Calculated properties

According to PBEsol on HSE06 geometries, Cl on O's site next to Cl on O's site in alpha-Al2O3 (space group R-3c) (charge +1, spin 1/2, about C1 symmetry, nucleus: Cl with 3 Al at 2.13 to 2.31 Å, part of the defect, 2.79 Å from the atom with the most spin) (remark: this charge is never the stable one) has a quadrupole coupling eQVzz/h of ³⁵Cl of -13.6 MHz and a net spin on the atom (in its Voronoi cell) of 0.001 electrons.
At the HSE level, substitutional Nb on the Zr site paired with substitutional Cl on the O site in monoclinic O₂Zr (charge 0, spin 1, on the O site with 3 Zr at a mean 2.09 Å, about C1 symmetry, nucleus: Cl with 1 Nb at 2.36 Å, 2 Zr at 2.44 to 2.62 Å and 3 O at 2.65 to 2.71 Å, part of the defect, 2.36 Å from the atom with the most spin) shows a quadrupole coupling eQVzz/h of ³⁵Cl of 10.6 MHz, a field-gradient asymmetry η of 0.89, a net spin on the atom (in its Voronoi cell) of 0.053 electrons, a net s spin on the atom (in its PAW sphere) of -0.001 electrons, a net p spin on the atom (in its PAW sphere) of -0.006 electrons and a net d spin on the atom (in its PAW sphere) of 0.016 electrons.